Calculated properties

Calculations on K2HfF6(111) (space group Fm-3m, cubic) (top layer KF3, then Hf, from the bulk band edges) with HSE06 hybrid DFT yield an electron affinity of 0.6 eV. With r2SCAN meta-GGA, we obtain for the (100) facet of Cs3U2O6(PO4) (space group C2/c, monoclinic) (top layer O, then O, O and CsUP, from the bulk band edges) an electron affinity of 3.5 eV. Calculations on the (110) surface of Cu3POSe3 (space group Cm) (ending in half a plane of Se over CuSe, from the bulk band edges) with HSE06 hybrid DFT yield an electron affinity of 4.2 eV. Calculations on Li3TaO4(010) (space group Pmn2_1, orthorhombic) (top layer 2 Li, then 2 O, from the bulk band edges) with r2SCAN meta-GGA yield an electron affinity of 0.7 eV. Calculations on SrCa3Sn2(011) (space group Pmc2_1, orthorhombic) (top layer Sr, then CaSn, from the bulk band edges) with r2SCAN meta-GGA yield an electron affinity of 2.1 eV. Calculations on CuZn3O(PO4)2(110) (space group C2/m, monoclinic) (top layer O, then O, from the bulk band edges) with HSE06 hybrid DFT yield an electron affinity of 4.7 eV. Calculations on CsSbClF3(112) (space group I-42m, tetragonal) (top layer Cs, then 2 Cl, from the bulk band edges) with r2SCAN meta-GGA yield an electron affinity of 1.5 eV. With HSE06 hybrid DFT, we obtain for the (31-42) surface of CoSc7Cl12 (space group R-3) (ending in Sc over CoSc5Cl12, from the bulk band edges) an electron affinity of 3.0 eV. With HSE06 hybrid DFT, we obtain for tetragonal double perovskite Sr2ZnWO6(100) (top layer O, then O, from the bulk band edges) an electron affinity of 2.8 eV. With HSE06 hybrid DFT, we obtain for the (001) surface of SrRuO3 (space group P21/m) (ending in O over RuO, from the bulk band edges) an electron affinity of 3.3 eV. With HSE06 hybrid DFT, we obtain for Na3YBr6(010) (space group P2_1/c, monoclinic) (top layer a half-occupied layer of Br, then a half-occupied layer of Br, Na, Br, NaY, Br, Na, 2 Br, 2 Br and Na, from the bulk band edges) an electron affinity of 2.3 eV. With r2SCAN+rVV10, we obtain for Ag2Al2TeSe3(110) (space group C2, monoclinic) (top layer Te, then Al, from the bulk band edges) an electron affinity of 4.2 eV.